Calculated properties

amorphous In2O3, In atom (bonded to 6 O; 3.00 Å from the defect) at interstitial H (charge -1; as a hydroxyl; nearest metals In at 2.5 Å, In at 2.6 Å, In at 2.7 Å, In at 2.9 Å and In at 3.0 Å) | LAK on r2SCAN geometries (remark: such values missed their lab check, which had only other elements; a learned potential made the glass; it may ionize in a larger cell; metals trap two of the electrons, and in HSE06 such forms are almost never as stable as charge +1) | quadrupole coupling C_Q of ¹¹⁵In: 192 MHz
amorphous In-Zn-O with In:Zn = 1:1, Zn atom (with a share of the trapped electrons; neighbours O at 1.98, 2.02 and 2.10 Å; nearest metal In at 2.72 Å; 4.08 Å from the defect) at interstitial H (charge -1; as a hydroxyl; nearest metals Zn at 2.5 Å, Zn at 2.6 Å, Zn at 2.7 Å, In at 2.9 Å and Zn at 3.2 Å) | HSE06 on r2SCAN geometries (remark: such values missed their lab check; a learned potential made the glass; it may ionize in a larger cell; metals trap two of the electrons, and in HSE06 such forms are almost never as stable as charge +1) | quadrupole coupling C_Q of ⁶⁷Zn: 16.4 MHz | field-gradient asymmetry η: 0.24
amorphous InGaZnO_x (In/Ga/Zn molar ratio 5/1/3), O atom (bonded to 1 In and 3 Zn at 1.90 to 2.64 Å), defect-free, melt-quenched sample 6 | HSE06 on r2SCAN geometries (remark: such values missed their lab check; a learned potential made the glass) | quadrupole coupling C_Q of ¹⁷O: 5.61 MHz
HfO2 in Pca21, Mg on Hf's site next to Sc on Hf's site, charge 0, spin 1/2, about C1 symmetry | r2SCAN on HSE06 geometries (remark: a lower, rearranged state exists; the electron may be partly the host's own) | net spin on all the Hf atoms: -0.03 electrons | net spin on all the Mg atoms: 0.00 electrons | net spin on all the O atoms: 1.03 electrons | net spin on all the Sc atoms: 0.00 electrons
aqueous cleavage of the Si-N bond of Si(OPO(OH)2)(OH)2-NHSiH3 (a cluster model of nitride in phosphoric acid) by HF with HCl, 1 M pre-complexed etchant, +3 explicit H2O, associative route | ωB97M-V/SMD//B3LYP-D4 (remark: this method missed its lab check; ωB97M-V's Si-N barriers are far below those from measured etch rates) | Gibbs energy barrier at 25 °C (largest rise from the reactants or any minimum reached first): 19.2 kJ/mol | log10 of the Eyring rate per bond in s⁻¹ (25 °C, 1 mol/L of preassociated etchant): 9.4
shorted capacitor of wurtzite Al0.67Sc0.33N (0001) on Mo(110) and under Al(111), 8 cation planes thick, ordered alloy with zigzag chains of the rarer cation, bcc Mo and fcc Al strained to fit the film, abrupt single-domain model | TASK on r2SCAN+rVV10 geometries (remark: not checked against measurements; an electrode reconstructed) | difference between the polarities in the two interfaces' mean electron barrier (polarized up minus down): -0.15 eV
reaction Rh(MeCp)(chd)* → Rh(cyclo[C(CH2)CHCHCHCH])(chd)* + H* on Rh(111) precovered with 1.3 (MeCp) per nm², 1.57 nm² cell, chd: 1,3-cyclohexadiene | harmonic transition-state theory on RPBE//rev-vdW-DF2 (remark: any barrier to entering the layer is left out; may be too fast, as any rise to the separated fragments isn't counted) | log10 of the reaction probability per collision from the gas (300 °C, if the layer doesn't block it): -16.4
tmeda adsorbed on Al-terminated Ni2Al3(10-11), tmeda: tetramethylethylenediamine | rev-vdW-DF2 | zero-point energy change on adsorption: 0.08 eV | net Bader charge on the adsorbate: -0.33 e | work function change on adsorption (one adsorbate per 1.21 nm²): -1.41 eV | highest harmonic wavenumber of the adsorbate: 3033 cm-1